Crystal & Case & Method & avg. d(Ru–O_carboxyl) [Å] & Mean bond length ⟨Ru–OH⟩ [Å] & Average Ru–OH₂ bond length [Å] & H-bond count with outer waters (solute as donor) & Number of H-bonds accepted by the solute from the outer waters \\
\hline
[Ru(C$_2$O$_4$)$_2$(OH)(H$_2$O)]²⁻ in aqueous solution & octahedral, doublet, ligand bound by 4 carboxyl O; ligand, in any protonation state: oxalate & B3LYP-D4/C-PCM with 12 explicit outer waters & 2.061 & 1.958 & 2.126 & 3 & 9 \\